First-principles data

BiFeTi3Sc3Sb (P-6); GGA-PBEsol; E_form -0.48 eV atom⁻¹
MoV11 (Immm); r²SCAN; density of states within about 0.4 eV of the Fermi energy 1.483 states/eV per atom
Ga6Co5 (C2/m); HSE12s; density of states within about 0.4 eV of the Fermi energy 0.278 states/eV per atom
VSCl (C2/m), 2D sheet, 1 layer; HSE06+D3(BJ); largest local spin magnetic moment μ_spin 1.895 Bohr magnetons
ScMnFe4 (F-43m), Os substituting for Fe, 1 in 16; BEEF-vdW; density of states within about 0.4 eV of the Fermi energy 1.020 states/eV per atom; near-EF spin polarization -3.32 %; net spin magnetic moment per cell 41.07 Bohr magnetons; largest local spin magnetic moment μ_spin 3.499 Bohr magnetons
Bi5As3Se12 (Pm); r²SCAN (remark: doubtful: it relaxed to a cell whose proportions differ from the given one's by over 8%); hole conductivity effective mass (directional harmonic mean) 0.670 mₑ; ΔE_mix vs. Pnma Bi2Se3 and Pnma As2Se3 28.25 meV per atom
GaBiO3(0 0 1) slab (P21/c), 7.5 Å film; HSE; E_vac − E_CBM 2.11 eV
GaCd2AgSe4(0 1 0) slab (Cm), 10.4 Å film; TM; ionization potential 5.44 eV
Tl2HgSiTe4 (I-42m); optPBE-vdW; calculated Eg 0.70 eV
Au2NiLa(0 0 1) slab (Cmcm), 15.0 Å film; GGA-PBEsol; density of states within about 0.2 eV of the Fermi energy 0.474 states/eV per atom
In5Hf4Sc (P4/mmm); r2SCAN+rVV10; density of states within about 0.4 eV of the Fermi energy 0.621 states/eV per atom
Zn2AuPt3(1 1 0) slab (P4/mmm), 4.0 Å film; HSE; calculated Eg 0.00 eV
Sr2RuRhO6 (R-3), neutral O vacancy, 30-atom cell; r2SCAN50 (remark: doubtful); calculated maximum gap around the Fermi energy 4.710 eV; calculated gap between the highest occupied and lowest unoccupied levels 4.710 eV; net spin magnetic moment per cell 9 Bohr magnetons; largest local spin magnetic moment μ_spin 2.877 Bohr magnetons
NbTi5(0 1 0) slab (Amm2), 8.2 Å film; HSE; density of states within about 0.2 eV of the Fermi energy 0.815 states/eV per atom
Cu2Au8Mn (C2/m); vdW-DF2; density of states within about 0.4 eV of the Fermi energy 0.325 states/eV per atom; near-EF spin polarization -12.52 %; largest local spin magnetic moment μ_spin 3.787 Bohr magnetons
Al4Rh5Zr, thin film exposing the (101) face, about 9 Å thick (on the ordered crystal's own axes), with Ga for the outermost Al; GGA-PBEsol; E_vac − EF 4.05 eV
SnNbHf(1 0 0) slab (I4/mmm), 6.0 Å film; rMS-RPBEl; density of states within about 0.2 eV of the Fermi energy 1.231 states/eV per atom
Pd2TiSc (P4/mmm), neutral scandium on the palladium site (Sc_Pd), 32-atom cell; GGA-PBEsol; density of states within about 0.4 eV of the Fermi energy 1.157 states/eV per atom
CuIr3Hf4 (I4/mmm); r²SCAN; density of states within about 0.4 eV of the Fermi energy 0.550 states/eV per atom
AuMn2Zr3 (P4/mmm); SevenNet-l3i5 (machine-learned potential); frequency of the lowest Γ-point optical mode (negative values denote imaginary frequencies) 47.30 1/cm
Ca7CuPt2O12 (C2); DSH (remark: doubtful); calculated maximum gap around the Fermi energy 5.408 eV
NbZr3Se8 (R-3m), 2D sheet, 1 layer; LDA; E_vac − EF 5.41 eV
SnAg3, thin film exposing the (100) face, about 9 Å thick ({11-20} on the underlying hexagonal axes), with Pd for the outermost Ag; HSE; E_vac − EF 4.54 eV
AlRu2Sc3(1 1 0) slab (P4/mmm), 9.1 Å film; GGA-PBEsol; E_vac − EF 4.04 eV